Computed values

When HfTi3Rh4Si4 in Pm is calculated with r²SCAN, the volume is 14.7 Å³/atom.